GaAs(100) grown on ZnAl<sub>2</sub>O<sub>4</sub>(100), coincidence cell 2 by r²SCAN+rVV10 => d<sub>min</sub> (film–substrate) 1.91 Å
HfRu(110) grown on InF<sub>3</sub>(01-12) by r²SCAN+rVV10 => d<sub>min</sub> (film–substrate) 2.10 Å, potential step due to the interface dipole 0.135 eV
Pb(111) grown on MgO(100) by r²SCAN+rVV10 => d<sub>min</sub> (film–substrate) 3.12 Å, potential step due to the interface dipole 0.748 eV
P213 RhSi(110) on Pm-3m SrTiO3(110) by r²SCAN+rVV10 => d<sub>min</sub> (film–substrate) 1.66 Å, potential step due to the interface dipole 1.24 eV